ZrTi2N3 (I4/mmm), (110) facet, t_film = 6.5 Å; GGA-PBEsol; surface formation energy 1.41 J m-2
LaPd2Zn (P63/mmc), (10-10) surface, 11.4 Å film; r²SCAN (remark: doubtful: it includes the strain energy of another functional's geometry); surface formation energy 1.49 J m-2
Li3In (Fm-3m), (110) surface, 7.0 Å film; MACE-MPA-0 (machine-learned potential); surface formation energy 0.55 J m-2
ordered PdTe0.5S1.5 (P2_1), (001) facet, t_film = 6.2 Å; GGA-PBE (remark: doubtful: the cells may differ in a second way, such as a distortion that only some of them made, so their differences needn't come from the stated change); surface formation energy -0.06 J m-2
ScAl5N6 (C2/m), (010) facet, t_film = 13.2 Å; SevenNet-0+D3(BJ) (machine-learned potential); surface formation energy 4.03 J m-2
LaLuO3 (P2_1/m), (010) facet, t_film = 5.6 Å; r²SCAN; surface formation energy 1.35 J m-2
LuInO3 (R-3), (0001) surface, 9.8 Å film; r2SCAN+D3(BJ) (remark: doubtful: it includes the strain energy of another functional's geometry); surface formation energy 1.96 J m-2
ZrO2 (Pnma), (001) facet, t_film = 4.8 Å; rigid-ion Morse (force field); surface formation energy 0.93 J m-2 [lab value: ZrO2 (phase not stated): mean surface energy 0.6 J/m²]
ordered In0.5Ga0.5N (I-42d), (110) facet, t_film = 3.4 Å; GGA-PBE; surface formation energy 1.15 J m-2
B20 NiSi (P2_13), (001) facet, t_film = 6.7 Å; WC (remark: doubtful: it includes the strain energy of another functional's geometry); surface formation energy 1.25 J m-2
gray antimony (Sb), (0001) facet, t_film = 11.0 Å; LDA; surface formation energy 0.36 J m-2
CdZnSe2 (R3m), (11-20) surface, 8.4 Å film; revPBE+D3(BJ) (remark: doubtful: it includes the strain energy of another functional's geometry); surface formation energy 0.52 J m-2
β-Sn, (001) facet, t_film = 6.5 Å; SevenNet-l3i5 (machine-learned potential); surface formation energy 0.20 J m-2 [lab value: Sn (I41/amd): mean surface energy 0.68 J/m² (solid at melting point)]
NaNiSe2 (C2/c), (001) facet, t_film = 7.3 Å; GGA-PBEsol; surface formation energy 0.52 J m-2
TiNbO4 (I-4m2), (100) facet, t_film = 3.9 Å; GGA-PBE; surface formation energy 0.49 J m-2
Ge2N2O (Imm2), (110) facet, t_film = 8.8 Å; GGA-PBE; surface formation energy 1.50 J m-2
ordered Zr0.5Ti0.5PtSi (Pmn2_1), (100) facet, t_film = 3.8 Å; r²SCAN; surface formation energy 2.21 J m-2
Ga3P2Sb (Imm2), (010) surface, 12.2 Å film; RPBE; surface formation energy 0.64 J m-2
Co3Ni2 (C2/m), (001) facet, t_film = 3.9 Å; GGA-PBEsol; surface formation energy 2.99 J m-2
chalcopyrite CuAlS2 (I-42d), (110) facet, t_film = 7.5 Å; GGA-PBE; surface formation energy 0.50 J m-2
Nb6AsP5 (Imm2), (010) facet, t_film = 10.1 Å; PET-OMAD-S (machine-learned potential); surface formation energy 2.91 J m-2
ordered Zr0.5Ti0.5O2 (I-4m2), (100) facet, t_film = 5.9 Å; GGA-PBEsol (remark: doubtful: it includes the strain energy of another functional's geometry); surface formation energy 0.78 J m-2
CsKS (F-43m), (110) facet, t_film = 13.7 Å; r²SCAN (remark: doubtful: it includes the strain energy of another functional's geometry); surface formation energy 0.20 J m-2
Mo, (111) facet, t_film = 8.1 Å; r²SCAN; surface formation energy 3.29 J m-2 [lab value: Mo (Im-3m): mean surface energy 1.96 J/m² (solid at melting point)]